Formula & Space group & System & Method & Ionization energy [eV] \\
\hline
KSbTeO6 & P-31c & (0001)-oriented surface & r2SCAN & 5.88 \\